formula & symmetry & case & theory & remark & result \\
\hline
In4BAs4Sb & R3m & - & DFT-LDA & - & near-Fermi-level density of states (DOS, window half-width ≈ 0.2 eV) 0.085 states/eV per atom \\
KTe & P63/mmc & - & DFT-LDA & - & lowest optical-branch frequency at the BZ center (negative for an imaginary mode) 33.85 cm^-1 \\
Ir & Cmcm & - & r2SCAN meta-GGA & - & near-Fermi-level density of states (DOS, window half-width ≈ 0.4 eV) 1.170 states/eV per atom; ω_max(Γ) of the simulation cell 197.5 cm^-1 \\
Rb3RhF6 & R-3 & - & TASK & doubtful & CBM effective mass 4.88 m_e \\
TaRuAl & P-62m & - & DFT (PBEsol) & - & volume per atom 15.3 Å^3/atom \\
CdBe4S4Se & I-4m2 & - & MS2 & doubtful: it includes the strain energy of another functional's geometry & E_form -0.99 eV atom⁻¹ \\
Hg2MnZnS2Se2 & P1 & +3% biaxial strain parallel to (001) & r²SCAN+rVV10 & - & calculated band gap 0.64 eV \\
Ti2AlSn & I-4m2 & - & r2SCAN meta-GGA & without LO-TO splitting & highest Γ-point phonon frequency 318 cm^-1 \\
SrPb3Te4 & Cmmm & - & r2SCAN meta-GGA & - & volume per atom 35.7 Å^3/atom \\
Ga2AlB2N5 & Cm & - & B3LYP & - & calculated band gap 4.48 eV \\
trirutile-type MgTa2O6 & - & uniaxially strained by -1.6% along [110] & MACE-MPA-0+D3(BJ) (machine-learned potential) & without LO-TO splitting & highest Γ-point phonon frequency 894 cm^-1 \\
Sc2Pd2HgAu & Amm2 & - & PET-MAD-S 1.6 (machine-learned potential) & without LO-TO splitting & highest Γ-point phonon frequency 234 cm^-1 \\
Ca2AuO2Br & R-3m & -4.5% biaxial strain in the (0001) plane & r2SCAN meta-GGA & - & (0001) out-of-plane strain 3.120 % \\
Sn2PbSi & R3m & - & r2SCAN meta-GGA & - & lowest optical-branch frequency at the BZ center (negative for an imaginary mode) 18.94 cm^-1 \\
AgHfNbO5 & C2/c & - & HISS & - & calculated band gap 4.57 eV \\
chalcopyrite ZnSnN2 & I-42d & +1% biaxial strain in the (001) plane & HSE06 hybrid DFT & - & lowest optical-branch frequency at the BZ center (negative for an imaginary mode) 148.9 cm^-1 \\
PtRhCuAl3 & Pmm2 & - & vdW-DF-cx & - & near-Fermi-level density of states (DOS, window half-width ≈ 0.2 eV) 0.453 states/eV per atom \\
ordered Ba0.25Ca0.75O & Cmmm & - & HSE06 hybrid DFT & - & calculated band gap 4.29 eV \\
ScGe & Cmcm & - & HISS & - & calculated band gap 0.00 eV \\
CuAg2C3N3S3 & Cm & +2.4% biaxial strain parallel to (001) & r2SCAN meta-GGA & - & volume per atom 21.3 Å^3/atom \\
AlB2PAs2 & Imm2 & uniaxially strained by +1.2% along [010] & HSEsol & - & calculated minimum direct band gap 1.924 eV \\
CaLaPdZn2 & Imm2 & - & HSE06 hybrid DFT & - & bulk modulus B 53 GPa \\
RbZnP & P4/nmm & - & r²SCAN0 & - & calculated minimum direct band gap 1.866 eV \\
Fe2CoSn3 & Cmmm & - & DFT-LDA & - & near-Fermi-level density of states (DOS, window half-width ≈ 0.2 eV) 0.830 states/eV per atom; spin polarisation of the electronic states near the Fermi level -53.99 %; largest local spin magnetic moment μ_spin 1.286 Bohr magnetons \\